DFT results

According to r2SCAN+U, Na₂MnC₂O₆ [R3̄, rhombohedral] has a net magnetic moment μ of 0.0 μ_B/atom.
At the r2SCAN+rVV10 level, zirconium dibromide [P1̄, triclinic] shows a net magnetic moment μ of 0.0 μ_B/atom.
At the r2SCAN+rVV10 level, barium silver tin sulfide (BaAg₂SnS₄) [I222, orthorhombic] shows a bulk modulus of 43 GPa.
At the r²SCAN level, BaHgPb [P-3m1] shows a bulk modulus of 31 GPa.
According to r²SCAN, the Sc-V-Os compound ScV₂Os [Fm3̄m, cubic] has a ρ_calc of 9.14 g/cc, an energy above the convex hull of competing phases of 260 meV/atom, a cohesion energy of 5.51 eV/atom and an electronic DOS g(EF) of 0.55 per eV per atom.
At the r²SCAN level, calcium zinc fluoride (CaZnF₄) [I4₁/a, tetragonal] shows an enthalpy of formation of -3.4 eV/atom.
At the HSE level, lutetium hafnium niobium oxide (LuHfNbO₆) [Cc, monoclinic] shows an enthalpy of formation of -3.3 eV/atom.
At the r²SCAN level, copper scandium aluminum sulfide (Cu₂ScAlS₄) [I4̄, tetragonal] shows an atomic volume of 20 A^3/atom.